Calculated properties

formula & system & method & density of electronic states g(E) within roughly 0.2 eV on either side of the Fermi level [states/eV per atom] & Fermi velocity averaged over the Fermi surface [10⁵ m/s] & unscreened plasma energy averaged over polarisation directions [eV] & unscreened plasma energy in the basal plane [eV] & intraband plasma frequency ω$_p$ (E ∥ c) [eV] & ρ$_{0λ}$ averaged over transport directions [10⁻¹⁶ Ω m²] \\
\hline
B1 LaS & biaxial ε$_∥$ = -1.6%, (001) plane & DFT-r2SCAN & 0.539 & 7.319 & 5.941 & 6.006 & 5.811 & 11.18 \\